Calculated properties

[GFN1-xTB (tight binding)] cubic Ge3C5 in P-43m, no. 215: Vickers hardness (empirical model) = 21.51 GPa, longitudinal acoustic velocity (polycrystalline average) = 8.526 km/s, vt (polycrystal) = 5.057 km/s, θD from the mean sound velocity = 764.9 K